Simulation summary

With DFT-r2SCAN, we obtain for Ag4Cu [C2/c] an electronic density of states near the Fermi level (within about 0.2 eV) of 0.248 states/eV per atom.
Calculations on the (010) surface of PdAu2Sn4 [C2/m] (10.4 Å film) with DFT-r2SCAN yield an electronic density of states near the Fermi level (within about 0.2 eV) of 0.416 states/eV per atom.
Calculations on LaPtPdGa2 [P4/nmm] with mBEEF yield an electronic density of states near the Fermi level (within about 0.2 eV) of 0.649 states/eV per atom.
Calculations on Sc3Ru2Al (101) [P4/mmm, No. 123] (6.1 Å thick film) with DFT-PBEsol (remark: doubtful) yield an electronic density of states near the Fermi level (within about 0.2 eV) of 0.812 states/eV per atom.
Calculations on Fe4Co4Ni5 (100) [I4/m, No. 87] (4.5 Å thick film) with DFT-r2SCAN yield an electronic density of states near the Fermi level (within about 0.2 eV) of 0.656 states/eV per atom, a spin polarization around the Fermi energy of -57.03 % and a maximum site-projected spin moment of 3.339 μ_B.
With HSEsol, we obtain for FeCo3Ni8 (10-10) [P-31m, No. 162] (11.0 Å thick film) (remark: doubtful: the cells may be in different spin or electronic states, so their differences needn't come from the stated change) an electronic density of states near the Fermi level (within about 0.2 eV) of 0.249 states/eV per atom, a spin polarization around the Fermi energy of -29.89 % and a maximum site-projected spin moment of 3.392 μ_B.
With DFT-r2SCAN, we obtain for a (10-10) slab of RhPdAs (thickness: approx. 11 Å, indexing: ordered cell) an electronic density of states near the Fermi level (within about 0.2 eV) of 0.382 states/eV per atom.
Calculations on TiAl2 (001) [Pmmn, No. 59] (8.4 Å thick film) with HSEsol yield an electronic density of states near the Fermi level (within about 0.2 eV) of 0.517 states/eV per atom.
Calculations on Nb2C [P-3m1, No. 164] with DFT-PBEsol yield an electronic density of states near the Fermi level (within about 0.2 eV) of 0.478 states/eV per atom.
Calculations on YGeBi (001) [Cmcm, No. 63] (12.4 Å thick film) with DFT-HSE06 yield an electronic density of states near the Fermi level (within about 0.2 eV) of 0.412 states/eV per atom.
Calculations on the (001) surface of CrAl12 [Im-3] (3.7 Å film) with DFT-HSE06 yield an electronic density of states near the Fermi level (within about 0.2 eV) of 0.284 states/eV per atom, a spin polarization around the Fermi energy of -13.06 % and a maximum site-projected spin moment of 3.825 μ_B.
Calculations on RuIr5 (110) [P4/mmm, No. 123] (7.6 Å thick film) with r2SCAN+SOC yield an electronic density of states near the Fermi level (within about 0.2 eV) of 1.190 states/eV per atom.
Calculations on Sr5Mg [P-62m, No. 189] with DFT-PBEsol yield an electronic density of states near the Fermi level (within about 0.2 eV) of 1.073 states/eV per atom.
Calculations on the (110) surface of Mg4Ag5Bi [P4/mmm] (7.1 Å film) with DFT (LDA) yield an electronic density of states near the Fermi level (within about 0.2 eV) of 0.354 states/eV per atom.
Calculations on the (001) surface of Au2GeBi2 [P-1] (9.0 Å film) with DFT-HSE06 yield an electronic density of states near the Fermi level (within about 0.2 eV) of 0.386 states/eV per atom.
With HSE12, we obtain for FeAl6Ge2 (10-10) [P-62m, No. 189] (5.8 Å thick film) an electronic density of states near the Fermi level (within about 0.2 eV) of 0.205 states/eV per atom.
With SOGGA, we obtain for the (001) surface of LaYBi [I4/mmm] (8.9 Å film) an electronic density of states near the Fermi level (within about 0.2 eV) of 0.975 states/eV per atom.
Calculations on AgZn4 (001) [I4/mmm, No. 139] (9.6 Å thick film) with DFT-HSE06 (remark: doubtful) yield an electronic density of states near the Fermi level (within about 0.2 eV) of 0.321 states/eV per atom.
With DFT-PBEsol, we obtain for Ti2TaW2Mo4 [C2/m] an electronic density of states near the Fermi level (within about 0.2 eV) of 0.721 states/eV per atom.
Calculations on Fe4Pd5 (100) [I4/mmm, No. 139] (8.0 Å thick film) with DFT-PBEsol yield an electronic density of states near the Fermi level (within about 0.2 eV) of 0.983 states/eV per atom, a spin polarization around the Fermi energy of -63.18 % and a maximum site-projected spin moment of 2.971 μ_B.
With DFT-r2SCAN, we obtain for Sc2PAs [P63/mmc] an electronic density of states near the Fermi level (within about 0.2 eV) of 0.132 states/eV per atom.
Calculations on Sc5SbSe5 (100) [C2/m, No. 12] (11.5 Å thick film) with TM yield an electronic density of states near the Fermi level (within about 0.2 eV) of 0.544 states/eV per atom.
Calculations on a (110) slab of SrLa4Ag5 (~8 Å thick) with BEEF-vdW yield an electronic density of states near the Fermi level (within about 0.2 eV) of 1.197 states/eV per atom.
With r2SCAN-L, we obtain for Ca2Mg2Cu [R-3m, No. 166] an electronic density of states near the Fermi level (within about 0.2 eV) of 0.529 states/eV per atom.
Calculations on a (001) slab of Ni3P (~10 Å thick) with DFT-PBEsol yield an electronic density of states near the Fermi level (within about 0.2 eV) of 0.610 states/eV per atom.
With DFT-PBEsol, we obtain for a (10-10) slab of Mg2Ir3Sb (thickness: approx. 8 Å, indexing: ordered cell) an electronic density of states near the Fermi level (within about 0.2 eV) of 0.663 states/eV per atom.
With HSEsol, we obtain for Au6CuAl2 (001) [Fmmm, No. 69] (12.4 Å thick film) (remark: doubtful) an electronic density of states near the Fermi level (within about 0.2 eV) of 0.279 states/eV per atom.
With DFT-r2SCAN, we obtain for Heusler MnPd2Sn (110) (4.5 Å thick film) an electronic density of states near the Fermi level (within about 0.2 eV) of 0.524 states/eV per atom, a spin polarization around the Fermi energy of 2.35 % and a maximum site-projected spin moment of 4.416 μ_B.
With HSE12, we obtain for a (110) slab of WIr (roughly 8 Å in thickness, a {100} face of the cubic parent, outermost iridium substituted with nickel) an electronic density of states near the Fermi level (within about 0.2 eV) of 0.407 states/eV per atom.
With DFT-PBEsol, we obtain for Mn2Zr2CGe2 (100) [I4/mmm, No. 139] (5.7 Å thick film) an electronic density of states near the Fermi level (within about 0.2 eV) of 0.760 states/eV per atom, a spin polarization around the Fermi energy of -8.46 % and a maximum site-projected spin moment of 2.163 μ_B.
With HSEsol, we obtain for Mn3Ni2 [P4/mmm, No. 123] an electronic density of states near the Fermi level (within about 0.2 eV) of 0.163 states/eV per atom, a spin polarization around the Fermi energy of 54.86 % and a maximum site-projected spin moment of 4.087 μ_B.
With DFT-HSE06, we obtain for Ti4MoIr5 (110) [P4/mmm, No. 123] (4.0 Å thick film) (remark: doubtful) an electronic density of states near the Fermi level (within about 0.2 eV) of 0.609 states/eV per atom.